{"compound": "[Al(C3H2O4)(H2O)4]⁺ in aqueous solution", "system": "octahedral, singlet, ligand bound by 2 carboxyl O; ligand, in any protonation state: malonate", "method": "B3LYP-D4/C-PCM with no outer waters", "largest harmonic vibrational wave number ν̃ [cm-1]": 3810}
{"compound": "[Co(S2O3)(H2O)5] in aqueous solution", "system": "octahedral, quartet, ligand bound by 1 S; ligand, in any protonation state: thiosulfate", "method": "B3LYP-D4/C-PCM with no outer waters", "largest harmonic vibrational wave number ν̃ [cm-1]": 3828}
{"compound": "[Mo(NO3)(H2O)5]²⁺ in aqueous solution", "system": "octahedral, quartet, ligand bound by 1 O; ligand, in any protonation state: nitrate", "method": "B3LYP-D4/C-PCM with no outer waters", "largest harmonic vibrational wave number ν̃ [cm-1]": 3785}
{"compound": "aqueous [Fe(CN)5(H2O)]²⁻ ion", "system": "octahedral, doublet, ligand bound by 5 C; ligand, in any protonation state: cyanide", "method": "B3LYP-D4/C-PCM with no outer waters", "largest harmonic vibrational wave number ν̃ [cm-1]": 3815}
{"compound": "[Bi(C6H5O7)(H2O)4] in aqueous solution", "system": "distorted capped trigonal prismatic, singlet, ligand bound by 1 alcohol O and 2 carboxyl O, protonated at carboxyl O; ligand, in any protonation state: citrate", "method": "B3LYP-D4/C-PCM with no outer waters", "largest harmonic vibrational wave number ν̃ [cm-1]": 3832}
{"compound": "[Ga(C3H4N2)2(H2O)4]³⁺ in aqueous solution", "system": "octahedral, singlet, ligand bound by 2 ring N, protonated at ring N ×2; ligand, in any protonation state: imidazole", "method": "B3LYP-D4/C-PCM with no outer waters", "largest harmonic vibrational wave number ν̃ [cm-1]": 3797}
{"compound": "aqueous C4H13N3", "system": "singlet; ligand, in any protonation state: diethylenetriamine", "method": "B3LYP-D4/C-PCM with no outer waters", "largest harmonic vibrational wave number ν̃ [cm-1]": 3567}
{"compound": "[RuO(NH3)(H2O)4]²⁺ in aqueous solution", "system": "octahedral coordination, spin triplet", "method": "B3LYP-D4/C-PCM with no outer waters", "largest harmonic vibrational wave number ν̃ [cm-1]": 3801}
{"compound": "[Ge(OH)(H2O)3]⁺ in aqueous solution", "system": "disphenoidal, singlet", "method": "B3LYP-D4/C-PCM with no outer waters", "largest harmonic vibrational wave number ν̃ [cm-1]": 3819}
{"compound": "[Y(C2H5O7P2)(OH)(H2O)6]- in aqueous media", "system": "dodecahedral, singlet, ligand bound by 1 phosphoryl O, protonated at alcohol O and phosphoryl O; ligand, in any protonation state: 1-hydroxyethane-1,1-diphosphonate", "method": "B3LYP-D4/C-PCM with no outer waters", "largest harmonic vibrational wave number ν̃ [cm-1]": 3843}
{"compound": "aqueous [MoF4(H2O)2]", "system": "octahedral, triplet", "method": "B3LYP-D4/C-PCM with no outer waters", "remark": "a structure keeps a stray imaginary mode", "largest harmonic vibrational wave number ν̃ [cm-1]": 3777}
{"compound": "[Mn(C2H7NO)(H2O)4]²⁺ in aqueous solution", "system": "octahedral, sextet, ligand bound by 1 alcohol OH and 1 amine N, protonated at coordinated alcohol O; ligand, in any protonation state: ethanolamine", "method": "B3LYP-D4/C-PCM with no outer waters", "largest harmonic vibrational wave number ν̃ [cm-1]": 3831}
{"compound": "aqueous [Sn(HO2)2(OH)2(H2O)2]", "system": "octahedral, singlet, ligand bound by 2 O, protonated at O ×2; ligand, in any protonation state: peroxide", "method": "B3LYP-D4/C-PCM with no outer waters", "largest harmonic vibrational wave number ν̃ [cm-1]": 3798}
{"compound": "[Ru(NH3)(OH)(H2O)4]⁺ in aqueous solution", "system": "S = 0 state in an octahedral environment", "method": "B3LYP-D4/C-PCM with no outer waters", "largest harmonic vibrational wave number ν̃ [cm-1]": 3819}
{"compound": "[RuF(OH)(H2O)4]⁺ in aqueous solution", "system": "octahedral structure, 2S + 1 = 2", "method": "B3LYP-D4/C-PCM with no outer waters", "largest harmonic vibrational wave number ν̃ [cm-1]": 3809}
{"compound": "[Al(C5H8NO4)(OH)(H2O)4]⁺ in aqueous solution", "system": "octahedral, singlet, ligand bound by 1 carboxyl O, protonated at amine N; ligand, in any protonation state: L-glutamate", "method": "B3LYP-D4/C-PCM with no outer waters", "largest harmonic vibrational wave number ν̃ [cm-1]": 3849}